Calculations on Nd3AgSiS7 (P63) (at 300 K) with r2SCAN yield a κ-weighted median phonon group velocity for transport along the least conductive direction of 1.6 km s⁻¹ and a median lifetime of heat-carrying phonons along the direction of lowest thermal conductivity of 16 ps.